First-principles data

orthorhombic CsCuSe (space group #63), (100) facet, slab thickness = 10.9 Å
functional: PBEsol
IP: 2.25 eV

rhombohedral Ni$_6$ZnGa$_8$ (space group #148), neutral gallium interstitial (Ga$_\text{i}$), 30 atoms per supercell, pure elements as reference
functional: r2SCAN
defect formation energy: 0.68 eV

tetragonal Ir$_2$Ni$_3$Cu$_3$Al$_8$ (space group #99), silver substitutional on copper (Ag$_\text{Cu}$) (next to 8 Al, 1 Cu and 5 Ir), 1/6 substitution
functional: r2SCAN
energy of substitution: 0.85 eV

tetragonal ScGeO (space group #129), (100) facet, slab thickness = 7.4 Å
functional: WC
density of states N(E) averaged over approximately E$_F$ ± 0.2 eV: 0.335 states/eV per atom

tetragonal Ta$_4$NbC$_4$ (space group #87), (001) facet, slab thickness = 8.9 Å
functional: LDA
calculated E$_g$: 0.00 eV

Ti₂Ni₂AlBi (space group I4̄2d, #122), (110) slab, thickness t = 10.3 Å
functional: HISS+SOC
calculated minimum direct band gap: 0.488 eV

monoclinic LiFeAs$_2$O$_7$ (space group #5), bismuth substitutional on arsenic (Bi$_\text{As}$), 1/6 substitution
functional: PBEsol
lattice parameter along the a axis: 6.700 Å
unit cell dimension b: 8.225 Å
c-axis lattice parameter: 4.889 Å
doped-site bond distance d$_{avg}$, averaged over the 4 nearest neighbours: 2.049 Å
relative change in mean atomic volume: 1.425 %

tetragonal YCu$_2$P$_2$ (space group #129)
functional: PBEsol
lattice parameter along the a axis: 4.049 Å
c-axis lattice parameter: 9.267 Å
volumetric mass density: 6.075 g/cm³
mean nearest-neighbor separation: 2.437 Å
mean interatomic distance between yttrium and its 18 nearest neighbouring atoms: 3.124 Å